Computed values

trigonal HfSeS (space group P3m1, #156) | DFT (r2SCAN) | powder SHG coefficient 39.6 pm/V | d_max for E(2ω) ∥ E(ω) 59.1 pm/V | Miller's delta 0.089 pm/V
langasite-type CTGS | DFT (r2SCAN) | powder SHG coefficient 0.61 pm/V | d_max for E(2ω) ∥ E(ω) 0.89 pm/V | Miller's delta 0.052 pm/V
monoclinic Tl₂CuAsO₄ (space group P2₁, #4) | DFT (r2SCAN) | powder SHG coefficient 4.26 pm/V | d_max for E(2ω) ∥ E(ω) 9.31 pm/V | Miller's delta 0.079 pm/V
trigonal Sr₂Zn₂O₂TeSe (space group P3m1, #156) | DFT (r2SCAN) | powder SHG coefficient 3.77 pm/V | d_max for E(2ω) ∥ E(ω) 5.84 pm/V | Miller's delta 0.053 pm/V
tetragonal Cd₅OS₄ (space group I4̄m2, #119) | DFT (r2SCAN) | powder SHG coefficient 2.20 pm/V | d_max for E(2ω) ∥ E(ω) 3.01 pm/V | Miller's delta 0.021 pm/V
hexagonal RbSr(CO₃)F (space group P6̄m2, #187) | DFT (r2SCAN) | powder SHG coefficient 1.38 pm/V | d_max for E(2ω) ∥ E(ω) 2.00 pm/V | Miller's delta 0.613 pm/V
trigonal Na₃ReO₅ (space group P3₁21, #152) | DFT (r2SCAN) | powder SHG coefficient 0.33 pm/V | d_max for E(2ω) ∥ E(ω) 0.48 pm/V | Miller's delta 0.041 pm/V
cubic ordered Mg₀.₂₅Cd₀.₇₅Se (space group P4̄3m, #215) | DFT (r2SCAN) | powder SHG coefficient 16.5 pm/V | d_max for E(2ω) ∥ E(ω) 22.6 pm/V | refraction index 2.398 | Miller's delta 0.154 pm/V
orthorhombic Sc₃AlO₆ (space group Cmc2₁, #36) | DFT (r2SCAN) | powder SHG coefficient 1.07 pm/V | d_max for E(2ω) ∥ E(ω) 2.19 pm/V | Miller's delta 0.033 pm/V
wurtzite zinc telluride (space group P6₃mc, #186) | DFT (r2SCAN) | powder SHG coefficient 27.6 pm/V | d_max for E(2ω) ∥ E(ω) 59.9 pm/V | Miller's delta 0.094 pm/V
monoclinic ZrSnGe₂O₇ (space group C2, #5) | DFT (r2SCAN) | powder SHG coefficient 3.34 pm/V | d_max for E(2ω) ∥ E(ω) 7.00 pm/V | Miller's delta 0.101 pm/V
YSiBO5 (space group P31) | DFT (r2SCAN) | powder SHG coefficient 0.76 pm/V | d_max for E(2ω) ∥ E(ω) 1.09 pm/V | Miller's delta 0.071 pm/V
La3InS6 (space group P21212) | DFT (r2SCAN) | powder SHG coefficient 1.36 pm/V | d_max for E(2ω) ∥ E(ω) 1.86 pm/V | Miller's delta 0.006 pm/V
monoclinic Sr₃B₆O₁₁F₂ (space group P2₁, #4) | DFT (r2SCAN) | powder SHG coefficient 0.76 pm/V | d_max for E(2ω) ∥ E(ω) 1.11 pm/V | Miller's delta 0.172 pm/V
monoclinic tantalum pentoxide (Ta₂O₅) (space group C2, #5) | DFT (r2SCAN) | powder SHG coefficient 4.95 pm/V | d_max for E(2ω) ∥ E(ω) 7.70 pm/V | Miller's delta 0.055 pm/V
γ-lithium iodate | DFT (r2SCAN) | powder SHG coefficient 5.64 pm/V | d_max for E(2ω) ∥ E(ω) 7.25 pm/V | Miller's delta 0.552 pm/V
rhombohedral cesium chlorate (CsClO₃) (space group R3m, #160) | DFT (r2SCAN) | powder SHG coefficient 0.57 pm/V | d_max for E(2ω) ∥ E(ω) 0.81 pm/V | Miller's delta 0.193 pm/V
orthorhombic Sc₃VO₇ (space group C222₁, #20) | DFT (r2SCAN) | powder SHG coefficient 2.06 pm/V | d_max for E(2ω) ∥ E(ω) 2.82 pm/V | Miller's delta 0.019 pm/V
hexagonal Mg₂Ti₃O₈ (space group P6₃mc, #186) | DFT (r2SCAN) | powder SHG coefficient 2.07 pm/V | d_max for E(2ω) ∥ E(ω) 2.40 pm/V | Miller's delta 0.045 pm/V
monoclinic YAlSe₃ (space group Pm, #6) | DFT (r2SCAN) | powder SHG coefficient 4.42 pm/V | d_max for E(2ω) ∥ E(ω) 7.58 pm/V | Miller's delta 0.048 pm/V
monoclinic Ba₂Sr₃CaMg₂Si₄O₁₆ (space group Pm, #6) | DFT (r2SCAN) | powder SHG coefficient 0.08 pm/V | d_max for E(2ω) ∥ E(ω) 0.12 pm/V | Miller's delta 0.008 pm/V
austinite (calcium zinc arsenate hydroxide) | DFT (r2SCAN) | powder SHG coefficient 0.29 pm/V | d_max for E(2ω) ∥ E(ω) 0.40 pm/V | Miller's delta 0.026 pm/V
rhombohedral silver phosphate (Ag₃PO₄) (space group R3c, #161) | DFT (r2SCAN) | powder SHG coefficient 1.92 pm/V | d_max for E(2ω) ∥ E(ω) 4.05 pm/V | Miller's delta 0.059 pm/V
RhPS (space group P213) | DFT (r2SCAN) | powder SHG coefficient 3.91 pm/V | d_max for E(2ω) ∥ E(ω) 5.35 pm/V | refraction index 3.955 | Miller's delta 0.001 pm/V
SrIn(BF4)F2 (space group P1) | DFT (r2SCAN) | powder SHG coefficient 1.74 pm/V | d_max for E(2ω) ∥ E(ω) 3.68 pm/V | Miller's delta 0.670 pm/V
tetragonal BaNbO₂N (space group P4mm, #99) | DFT (r2SCAN) | powder SHG coefficient 17.5 pm/V | d_max for E(2ω) ∥ E(ω) 21.0 pm/V | Miller's delta 0.212 pm/V
Mg3HgS4 (space group Pmn21) | DFT (r2SCAN) | powder SHG coefficient 4.45 pm/V | d_max for E(2ω) ∥ E(ω) 8.48 pm/V | Miller's delta 0.102 pm/V
monoclinic Li₂SO₄·H₂O (space group P2₁, #4) | DFT (r2SCAN) | powder SHG coefficient 0.19 pm/V | d_max for E(2ω) ∥ E(ω) 0.26 pm/V | Miller's delta 0.109 pm/V
monoclinic bismuth disulfide (BiS₂) (space group P2₁, #4) | DFT (r2SCAN) | powder SHG coefficient 53.1 pm/V | d_max for E(2ω) ∥ E(ω) 94.5 pm/V | Miller's delta 0.039 pm/V
trigonal Ba₂Zn₂O₂TeSe (space group P3m1, #156) | DFT (r2SCAN) | powder SHG coefficient 2.49 pm/V | d_max for E(2ω) ∥ E(ω) 5.59 pm/V | Miller's delta 0.032 pm/V
monoclinic bismuth titanate | DFT (r2SCAN) | powder SHG coefficient 7.49 pm/V | d_max for E(2ω) ∥ E(ω) 16.0 pm/V | Miller's delta 0.052 pm/V
trigonal silver hydrogen phosphate (Ag₂HPO₄) (space group P3₁12, #151) | DFT (r2SCAN) | powder SHG coefficient 0.92 pm/V | d_max for E(2ω) ∥ E(ω) 1.33 pm/V | Miller's delta 0.059 pm/V